Simulation summary

BaSrHgTe<sub>3</sub> (space group Pnma, #62) | hybrid DFT (HSE06) | theoretical VBM–CBM gap 1.7 eV
LiTlO2 (space group R-3m) | DD-r²SCANH with spin-orbit coupling | theoretical VBM–CBM gap 2.6 eV
Sr<sub>3</sub>O(CO<sub>4</sub>) (space group Pnma, #62) | hybrid DFT (HSE06) | theoretical VBM–CBM gap 6.4 eV
RbAlMo<sub>2</sub>O<sub>8</sub> (space group P-3m1, #164) | DD-r²SCANH with spin-orbit coupling | theoretical VBM–CBM gap 7.3 eV
Nd3ScTi4O14 (space group R-3m) | DFT (r2SCAN) (remark: 4f levels left out) | theoretical VBM–CBM gap 3.3 eV
LaRe<sub>4</sub>Si<sub>2</sub> (space group Cmmm, #65) | DFT-PBE | theoretical VBM–CBM gap 0.0 eV
Li<sub>2</sub>HfO<sub>3</sub> (space group C2/c, #15) | hybrid DFT (HSE06) | theoretical VBM–CBM gap 6.0 eV
La<sub>2</sub>SbP (space group R-3m, #166) | hybrid DFT (HSE06) | theoretical VBM–CBM gap 0.0 eV
Gd<sub>5</sub>P<sub>7</sub> (space group C2/m, #12) | DFT (r2SCAN) | theoretical VBM–CBM gap 0.0 eV
TlMg2H2F7 (space group Amm2) | hybrid DFT (HSE06) | theoretical VBM–CBM gap 5.3 eV
Ba<sub>2</sub>ZrS<sub>4</sub> (space group I4/mmm, #139) | DFT (r2SCAN) | theoretical VBM–CBM gap 0.9 eV
ThTe<sub>2</sub> (space group P-62m, #189) | r²SCAN+rVV10 | theoretical VBM–CBM gap 0.0 eV